DFT results

* tetragonal Br2Cl4IrRb2 (space group I4/mmm): r2SCAN+rVV10 computed energy gap E_g in the insulating spin channel 2.02 eV
* orthorhombic calcium lanthanum manganese oxide (Ca2LaMn3O9) (space group Pnma): r2SCAN+U computed energy gap E_g in the insulating spin channel 3.14 eV
* monoclinic potassium magnesium uranium selenide (K2MgU2Se6) (space group C2/m): r2SCAN+rVV10 computed energy gap E_g in the insulating spin channel 2.79 eV
* cubic lanthanum rhodium oxide (La4Rh6O19) (space group I23): DFT-r2SCAN computed energy gap E_g in the insulating spin channel 2.54 eV
* monoclinic copper rhodium bromide (Cu2RhBr6) (space group C2/m): r2SCAN+rVV10 computed energy gap E_g in the insulating spin channel 0.90 eV
* Eu2YbAsCl3 (space group P4/mmm): r2SCAN+rVV10 computed energy gap E_g in the insulating spin channel 0.38 eV
* tetragonal potassium strontium zinc fluoride (KSrZn2F8) (space group I-4): DFT-r2SCAN computed energy gap E_g in the insulating spin channel 6.48 eV
* monoclinic strontium tantalum oxide (Sr3TaO6) (space group C2/m): DFT-r2SCAN computed energy gap E_g in the insulating spin channel 5.04 eV
* monoclinic sodium chromium uranium selenide (Na3Cr2USe6) (space group C2/m): DFT-r2SCAN computed energy gap E_g in the insulating spin channel 2.47 eV
* orthorhombic francium chromium vanadium fluoride (FrCrVF6) (space group Imma): r2SCAN+U computed energy gap E_g in the insulating spin channel 6.82 eV
* Ba3InTi2O9 (space group P-3m1): DFT-r2SCAN computed energy gap E_g in the insulating spin channel 3.52 eV
* tetragonal N2PoU2 (space group I4/mmm): DFT-r2SCAN computed energy gap E_g in the insulating spin channel 1.85 eV
* monoclinic rubidium uranium zirconium sulfide (Rb2U2ZrS6) (space group C2/m): r2SCAN+rVV10 computed energy gap E_g in the insulating spin channel 2.79 eV
* Ca3RuO6 (space group P21/c): DFT-r2SCAN computed energy gap E_g in the insulating spin channel 1.42 eV
* rhombohedral thallium plutonium bromide (TlPu3Br8) (space group R-3m): r2SCAN+rVV10 computed energy gap E_g in the insulating spin channel 4.54 eV
* rhombohedral yttrium silver fluoride (YAg6F12) (space group R-3): DFT-r2SCAN computed energy gap E_g in the insulating spin channel 2.74 eV
* rhombohedral Cs2O12ScTe3 (space group R-3m): DFT-r2SCAN computed energy gap E_g in the insulating spin channel 2.68 eV